Computed values

We ran DFT-PBEsol on interstitial hydrogen at the Σ3 (112)[11̄0] symmetric tilt GB in RhAl (CsCl structure type) (one solute atom per 0.87 nm²) (remark: not checked against measurements) and found that its segregation energy of the most favorable segregation site, with respect to an interstitial site in bulk RhAl (negative for binding) is -0.97 eV.